Calculated properties

When a neutral tin antisite on the silicon site (SnSi) (site 1 of 2) in trigonal SnSiC2 (P3m1) (32-atom supercell) is calculated with PBEsol, the average outward displacement of the defect's nearest neighbors is 0.174 angstrom and the largest displacement of a host atom is 0.181 angstrom.